1. ScGaInAlN4 (space group Pm), 1 + 1 superlattice: r2SCAN (remark: doubtful: the cells may differ in a second way, such as a distortion that only some of them made, so their differences needn't come from the stated change) onset energy of strong light absorption (abs. coeff. 10/μm) 3.690 eV
2. barium zinc oxide (space group No. 166): PBEsol onset energy of strong light absorption (abs. coeff. 10/μm) 3.499 eV, reflectivity R(λ = 589 nm) 11.39 %, RI at 589 nm 2.019, absorption index k at 589 nm 0.000, RI at 193 nm 1.496, absorption index k at 193 nm 1.062
3. KCuC2 (space group No. 131): LDA (remark: doubtful: it relaxed to a cell whose proportions differ from the given one's by over 8%) onset energy of strong light absorption (abs. coeff. 10/μm) 2.145 eV, reflectivity R(λ = 589 nm) 25.42 %, RI at 589 nm 2.990, absorption index k at 589 nm 0.340, RI at 193 nm 1.595, absorption index k at 193 nm 0.565
4. BaPbTi2O6 (space group No. 99), (1,1) superlattice: MS2 (remark: doubtful) onset energy of strong light absorption (abs. coeff. 10/μm) 2.937 eV, reflectivity R(λ = 589 nm) 23.45 %, RI at 589 nm 2.878, absorption index k at 589 nm 0.000, RI at 193 nm 2.094, absorption index k at 193 nm 1.805
5. Rb2Pb2AsBi (space group No. 156): HSE06 onset energy of strong light absorption (abs. coeff. 10/μm) 1.283 eV, reflectivity R(λ = 589 nm) 34.52 %, RI at 589 nm 3.411, absorption index k at 589 nm 1.175, RI at 193 nm 0.626, absorption index k at 193 nm 1.584
6. RbAuC2 (space group P4/mmm): HSE06 onset energy of strong light absorption (abs. coeff. 10/μm) 3.218 eV, reflectivity R(λ = 589 nm) 12.15 %, RI at 589 nm 2.070, absorption index k at 589 nm 0.000, RI at 193 nm 1.324, absorption index k at 193 nm 0.774
7. antifluorite magnesium methanide: HSE06 onset energy of strong light absorption (abs. coeff. 10/μm) 3.066 eV, reflectivity R(λ = 589 nm) 23.86 %, RI at 589 nm 2.910, absorption index k at 589 nm 0.001, RI at 193 nm 2.092, absorption index k at 193 nm 1.391
8. Ca2ZnCdP2 (space group Cm), 1 + 1 superlattice: HSE12 onset energy of strong light absorption (abs. coeff. 10/μm) 2.603 eV, reflectivity R(λ = 589 nm) 32.60 %, RI at 589 nm 3.659, absorption index k at 589 nm 0.090, RI at 193 nm 1.119, absorption index k at 193 nm 2.037